Simulation summary

Q: What does harmonic transition-state theory on optB88-vdW//rev-vdW-DF2 give for the dissociation of adsorbed Zn(C2H5)2F into adsorbed Zn(C2H5)2 and F on Mo(110) (remark: the same calculation in rev-vdW-DF2 missed its lab check on barriers; the path may not begin at the reactant's pose; no saddle was found on the path)?
A: The log10 of the backward rate constant in s⁻¹ (300 °C, per site at unit coverages) is 11.2.

Task: estimate the harmonic transition-state theory on RPBE//rev-vdW-DF2 result for RuH(PF3)2* → RuH(PF3)* + PF3* on Al-terminated RuAl(100) (remark: an adsorbate has partly split; only an estimate, as no saddle converged).
Answer: log10 of the backward rate constant in s⁻¹ (300 °C, per site at unit coverages) -2.8

Task: estimate the harmonic transition-state theory on RPBE//rev-vdW-DF2 result for the reaction Ti(CH3CH(CH3)O)(CH3C(CH3)O)* → Ti(CH3CH(CH3)O)* + CH3C(CH3)O* on Al-terminated γ-TiAl(110).
Answer: log10 of the backward rate constant in s⁻¹ (300 °C, per site at unit coverages) 4.7

Q: What does harmonic transition-state theory on r2SCAN+rVV10//rev-vdW-DF2 give for the dissociation of adsorbed cyclo[C(CH2CH3)(SiCl)CHCHCHCH] into adsorbed EtCp and SiCl on the Ni/Si-terminated (111) surface of NiSi (remark: the same calculation in rev-vdW-DF2 missed its lab check on barriers)?
A: The log10 of the backward rate constant in s⁻¹ (300 °C, per site at unit coverages) is -2.5.

Q: What does harmonic transition-state theory on RPBE//rev-vdW-DF2 give for the reaction OH* → H* + O* on Si-terminated tetragonal MoSi2(112) precovered with 14.5 O per nm² (supercell area of 1.24 nm²) (remark: the surface itself rearranges; the layer has a lower arrangement that the search missed; counts from the reactant's rearranged layer; the top may be too high, as its layer is in a higher form than the reactant's; may include a further rebuilding of the surface)?
A: The log10 of the backward rate constant in s⁻¹ (300 °C, per site at unit coverages) is -0.9.

Task: estimate the harmonic transition-state theory on rev-vdW-DF2 result for the reaction SiH2OH* → SiH2* + OH* on Ru(0001) (remark: this method missed its lab check on barriers; the barrier may be far too high, as the path may not begin at the reactant's lowest pose).
Answer: log10 of the backward rate constant in s⁻¹ (300 °C, per site at unit coverages) 8.5

Task: estimate the harmonic transition-state theory on rev-vdW-DF2 result for splitting of chemisorbed CHNH into adsorbed CNH and a hydrogen adatom on Si-terminated C54-type TiSi2(111) (remark: this method missed its lab check on barriers; the surface itself rearranges).
Answer: log10 of the backward rate constant in s⁻¹ (300 °C, per site at unit coverages) 8.7

Task: estimate the harmonic transition-state theory on rev-vdW-DF2 result for the reaction CuI* + Al* → AlI* + Cu* on Al-terminated θ-CuAl2(001) (remark: this method missed its lab check on barriers; the surface itself rearranges; the saddle is only one stage's, and another may be higher; DFT didn't follow the whole path).
Answer: log10 of the backward rate constant in s⁻¹ (300 °C, per site at unit coverages) 13.1

Q: What does harmonic transition-state theory on optB88-vdW//rev-vdW-DF2 give for Nb(CH2)(CH3)2Cl2* → Nb(CH3)2Cl2* + CH2* on Si-terminated NbSi2(10-12) (remark: the same calculation in rev-vdW-DF2 missed its lab check on barriers; the surface itself rearranges; the barrier may be far too high, as the path may not begin at the reactant's lowest pose)?
A: The log10 of the backward rate constant in s⁻¹ (300 °C, per site at unit coverages) is -3.1.

Task: estimate the harmonic transition-state theory on rev-vdW-DF2 result for the reaction CH3OH* → CH2OH* + H* on Mo/N-terminated β-Mo2N(001) (remark: this method missed its lab check on barriers; the program warned about an electronic state).
Answer: log10 of the backward rate constant in s⁻¹ (300 °C, per site at unit coverages) 3.7

Q: What does harmonic transition-state theory on optB88-vdW//rev-vdW-DF2 give for the reaction I2* → 2 I* on Co(0001) (remark: the same calculation in rev-vdW-DF2 missed its lab check on barriers; no saddle, as the path falls straight to the products; a reactant or product has no intact minimum)?
A: The log10 of the backward rate constant in s⁻¹ (300 °C, per site at unit coverages) is -11.5.

Task: estimate the harmonic transition-state theory on RPBE//rev-vdW-DF2 result for the reaction CoCp2* → Co(cyclo[CCHCHCHCH])(Cp)* + H* on Al/Co-terminated CoAl(110) (remark: may include the slab's own magnetism).
Answer: log10 of the backward rate constant in s⁻¹ (300 °C, per site at unit coverages) -0.5

Q: What does harmonic transition-state theory on RPBE//rev-vdW-DF2 give for Rh(C2H4)2(ads) → Rh(C2H4)(ads) + C2H4(ads) on Rh(211) (remark: the barrier may be too low, as DFT didn't follow the whole path; an earlier saddle may be higher)?
A: The log10 of the backward rate constant in s⁻¹ (300 °C, per site at unit coverages) is 2.5.

Q: What does harmonic transition-state theory on r2SCAN+rVV10//rev-vdW-DF2 give for the reaction IrCl3* + Si* → IrCl2* + SiCl* on the Ir(111) surface (remark: the same calculation in rev-vdW-DF2 missed its lab check on barriers; a bond is so stretched that an adsorbate may be little more than its pieces; the barrier may be too low, as DFT didn't follow the whole path)?
A: The log10 of the backward rate constant in s⁻¹ (300 °C, per site at unit coverages) is 3.5.

Q: What does harmonic transition-state theory on RPBE//rev-vdW-DF2 give for SiClOH(a) → SiOH(a) + Cl(a) on the Si-terminated (112) face of the tetragonal polymorph of WSi2 (remark: a lower minimum than the products' lies just after the saddle)?
A: The log10 of the backward rate constant in s⁻¹ (300 °C, per site at unit coverages) is 7.1.

Q: What does harmonic transition-state theory on RPBE//rev-vdW-DF2 give for the reaction SiBr2I2* → SiBrI2* + Br* on Si-terminated TiSi(210) (axes b < c < a) (remark: an earlier saddle may be higher; it probably has a faster way to split; the saddle is mainly another motion than the bond's breaking)?
A: The log10 of the backward rate constant in s⁻¹ (300 °C, per site at unit coverages) is 3.0 and the log10 of the reaction probability per collision from the gas (300 °C) is -0.7.